| crystal | case | functional | mean nearest-neighbor separation [angstrom] | thickness between the outermost atoms [angstrom] | shortest As–neighbor distance in the first coordination shell [angstrom] | longest As–neighbour distance in the first coordination sphere [angstrom] |
|---|---|---|---|---|---|---|
| As1 Ge2 V1 | free-standing 2D crystal, -1% in-plane biaxial strain | PBE | 2.502 | 4.152 | 2.444 | 2.728 |